First-principles data

Q: What does DFT-PBE give for the (010) MgCoF$_{4}$ surface (Cmmm) (6.6 Å thick film)?
A: The ionization potential is 5.61 eV.

Task: estimate the WC result for a slab cut parallel to the (100) plane of tin antimonide (~15 Å thick, outermost Sn replaced by Ge).
Answer: work function 4.37 eV